[DFT-r2SCAN] V_O plus 2 N replacing 2 neighboring O, near the a-SiO2/a-InGaZnO4 heterointerface, a-InGaZnO4 side of interface 1, d = 6.4 Å (remark: one site in one model; the glass itself may hold the carrier; the defect moves or rebonds away from this site; a nearby site is lower; a lower state of another sort isn't counted; includes a wider rearrangement of the stack; an unsure charge correction; the same calculation in HSE06 missed its lab check): (+6/0) charge transition level above the a-InGaZnO4 VBM = 1.22 eV, (+5/0) charge transition level above the a-InGaZnO4 VBM = 1.21 eV
[HISS] substitutional N on an O site near the amorphous Al2O3/amorphous InGaZnO4 interface, a-InGaZnO4 side of interface 2, d = 0.6 Å (remark: one site in one model; the glass itself may hold the carrier; the same calculation in HSE06 missed its lab check): (+1/0) charge transition level above the a-InGaZnO4 VBM = 2.57 eV, (0/-1) charge transition level above the a-InGaZnO4 VBM = 2.91 eV